Computed values

| Compound | Space group | Theory | Remark | Atomic volume [Å3/atom] |
|---|---|---|---|---|
| LiAlTaP3 | Ama2 | r2SCAN meta-GGA | doubtful: it relaxed to a cell whose proportions differ from the given one's by over 8% | 20.0 |